DFT results

| formula | space group | case | theory | remark | result |
|---|---|---|---|---|---|
| HfMoWN3 | No. 44 | - | HSE06 | - | calculated energy band gap 0.00 eV |
| RuCo3 | No. 187 | - | PBEsol | - | ρ 10.31 g/cm3; average nearest-neighbour interatomic distance 2.447 Å; cell parameter a 2.551 Å; length of lattice vector c 7.944 Å; ⟨dNN⟩ (Ru site, 12-fold coordination) 2.537 Å |
| HfPt2S2Se4 | No. 156 | -0.8% biaxial strain in the (0001) plane | HSE06+D3 | - | strain perpendicular to the (0001) plane 1.141 % |
| ZrTaNb | No. 156 | -3.6% biaxial strain in the (0001) plane | TM | - | optical reflectivity at a wavelength of 589 nm 57.67 %; refractive index at a wavelength of 589 nm 2.407; imaginary part of the refractive index at 589 nm 3.338; refractive index at a wavelength of 193 nm 0.991; imaginary part of the refractive index at 193 nm 2.842 |
| NaHCl2 | No. 58 | +1.5% uniaxial strain along [010] | LDA | - | CBM effective mass 0.41 mₑ |
| TaWMo2Co12 | No. 187 | +2% biaxial strain in the (0001) plane | r2SCAN | - | magnetization M 0.34 μ_B/atom |
| SrMnZn3 | No. 221 | - | SevenNet-l3i5 (machine-learned potential) | not the ground state | modulus of rigidity (Hill average) 17.02 GPa; modulus of elasticity (Hill average) 45.68 GPa; highest Γ-point phonon frequency of the simulation cell 266.3 1/cm; Poisson's ratio νH in the Hill approximation 0.342 |
| Sr2AuAsO6 | No. 12 | - | PBEsol | doubtful | CBM effective mass 3.52 mₑ |
| Ti3V3MoCo | No. 146 | - | MACE-MPA-0 (machine-learned potential) | - | volume 14.2 A^3/atom |
| Sc4Ir2Mg | No. 166 | on the lattice of Sc4Ir2Zn | r2SCAN | - | average nearest-neighbour interatomic distance 2.722 Å; ⟨dNN⟩ (Mg site, 14-fold coordination) 3.007 Å |
| InSnP | No. 107 | - | r2SCAN | - | E_form 0.21 eV/atom |
| xenon (Xe) | No. 229 | - | HSE06+D3 | - | volume 72.6 A^3/atom |